Compound, Space group, System, Method, Remark, Result
4H-SiC, P63mc, "Ag on Si's site, on the hexagonal site of Si, net spin 1 μB at charge -2 and 0 μB at charge -3, in a metastable form at charge -3", DD-r2SCAN + one-dimensional multiphonon theory with HSE06 coupling, "such values missed their lab check badly, and real capture can be far faster", "direct multiphonon electron capture cross-section at 300 K, charge state -2 9.4e-21 cm²"
wurtzite GaN, -, "Rhᵢ, spin-polarized, total moment 1 μB at charge state +2 and 2 μB at charge state +1", HISS + one-dimensional multiphonon theory with HSE06 coupling, "other routes probably dominate; depends on where the coupling is taken; such values missed their lab check badly, and real capture can be far faster", "direct multiphonon electron capture cross-section at 300 K, charge state +2 1.4e-19 cm²"
zinc-blende SiGe, F-43m, "Hg on Si's site, an ordered alloy, net spin 1 μB at charge -1 and 0 μB at charge -2", r2SCAN + one-dimensional multiphonon theory with HSE06 coupling, "the carrier changes its orbital on the way; less sure for a partly filled level; a real capture probably passes through an excited state; other routes probably dominate; such values missed their lab check badly, and real capture can be far faster", "direct multiphonon electron capture cross-section at 300 K, charge state -1 2e-20 cm²"
diamond cubic Si, -, "C_Si–V_Si pair, spin-polarized, total moment 1 μB at charge state -1 and 0 μB at charge state -2", r2SCAN + one-dimensional multiphonon theory with HSE06 coupling, "the spin is unsure; one charge would lose its carrier to a band; such values missed their lab check badly, and real capture can be far faster", "direct multiphonon electron capture cross-section at 300 K, charge state -1 9e-18 cm²"
ZnGaInO₄, "P2/m, monoclinic", "Ag_Ga, cation-ordered structure, total magnetic moment 0 μB for q = 0 and 1 μB for q = -1", HISS + one-dimensional multiphonon theory with HSE06 coupling, "other routes probably dominate; such values missed their lab check badly, and real capture can be far faster", hole capture cross section by direct multiphonon emission at 300 K for the defect in charge state -1 2.3e-18 cm²
beta-Ga₂O₃, "C2/m, monoclinic", "N_O, 3-fold Ga-coordinated O site, mean distance 1.91 Å, total magnetic moment 0 μB for q = +3 and 1 μB for q = +2, metastable configuration for q = +3", DD-r2SCAN + one-dimensional multiphonon theory with HSE06 coupling, "one charge is never the lowest (negative U); a lower electronic state was found; the host also self-traps holes; the repulsion is overstated; such values missed their lab check badly, and real capture can be far faster", hole capture cross section by direct multiphonon emission at 300 K for the defect in charge state +2 5.7e-24 cm²
monoclinic HfO₂, "P2₁/c, monoclinic", "Li_Hf, spin-polarized, total moment 1 μB at charge state -2 and 0 μB at charge state -3", DD-r2SCAN + one-dimensional multiphonon theory with HSE06 coupling, "one charge is never the lowest (negative U); the host also self-traps holes; from an extrapolated curve; near or past the s-wave limit, so it only shows fast capture; such values missed their lab check badly, and real capture can be far faster", hole capture cross section by direct multiphonon emission at 300 K for the defect in charge state -3 9.6e-13 cm²
beta-Si3N4, P63/m, "Os on Si's site, net spin 0 μB at charge 0 and 1 μB at charge -1", HISS + one-dimensional multiphonon theory with HSE06 coupling, "from an extrapolated curve; depends on where the coupling is taken; such values missed their lab check badly, and real capture can be far faster", "direct multiphonon electron capture cross-section at 300 K, charge state 0 7e-23 cm²"
α-quartz SiO₂, "P3₂21, trigonal", "Cd_Si, spin-polarized, total moment 1 μB at charge state +1 and 0 μB at charge state 0", r2SCAN + one-dimensional multiphonon theory with HSE06 coupling, "it has rearranged away from the named sites; the same atoms are lower as another defect; from an extrapolated curve; other routes probably dominate; such values missed their lab check badly, and real capture can be far faster", hole capture cross section by direct multiphonon emission at 300 K for the defect in charge state 0 7.8e-16 cm²
Ge-I, -, "Bi_Ge–V_Ge pair, spin-polarized, total moment 2 μB at charge state -1 and 1 μB at charge state -2", HSE06 + one-dimensional multiphonon theory, "the spin is unsure; depends on the cell's size; from an extrapolated curve; other routes probably dominate; such values missed their lab check badly, and real capture can be far faster", "hole capture cross section by direct multiphonon emission at 300 K for the defect in charge state -2 6.3e-22 cm²; hole capture cross section by direct multiphonon emission at 450 K for the defect in charge state -2 4.7e-20 cm²; nonradiative hole capture coefficient at 300 K, direct multiphonon emission, for a centre initially in charge state -2 1.2e-14 cm³/s; Ea(σp) near 300 K, q = -2 before capture 0.28 eV"
sapphire (Al₂O₃), -, "Cr_Al, spin-polarized, total moment 4 μB at charge state -1 and 5 μB at charge state -2", HSE06 + one-dimensional multiphonon theory, "other routes probably dominate; such values missed their lab check badly, and real capture can be far faster", "direct multiphonon electron capture cross-section at 300 K, charge state -1 3.7e-24 cm²; direct multiphonon electron capture cross-section at 450 K, charge state -1 1.4e-22 cm²; direct multiphonon rate coefficient for electron capture at T = 300 K into the defect with initial charge q = -1 7e-17 cm³/s; Eσ for electron capture near 300 K, initial charge state q = -1 0.26 eV"